{"formula": "w-BeO:Zn with Zn at 33.3% of cation sites", "case": "stress-free, one quasi-random Be32Zn16O48 cell, uniform polarization reversal through the layered hexagonal structure", "xc": "LDA", "P_s along c (ΔP/2) [μC cm⁻²]": 111.5}